DFT results

the saddle-point configuration for an inward O hop at the Ti(0001) surface (θ_O = 1.9 atoms/nm², between the lowest energy minima in the depth ranges 0–2.15 Å and 2.15–4.3 Å) was studied in rev-vdW-DF2 (remark: magnetic, but relaxed without spin), where its vibrational frequency of O in the fixed host (lower of two modes across the path) equals 405 cm⁻¹ and its vibrational frequency of O in the fixed host (higher of two modes across the path) equals 549 cm⁻¹. a single O atom inserted into amorphous Ta₅₀C₂₅N₂₅ (one structural model, energetically preferred site, distances to Ta: 1.99, 2.01, 2.21 Å) was studied in r2SCAN meta-GGA (remark: a most stable site has a host atom moved to another place, and a lower one may have been missed; a learned potential made the glass), where its vibrational frequency of O in the fixed host (lowest of three modes) equals 375 cm⁻¹, its vibrational frequency of O in the fixed host (middle of three modes) equals 452 cm⁻¹ and its vibrational frequency of O in the fixed host (highest of three modes) equals 596 cm⁻¹.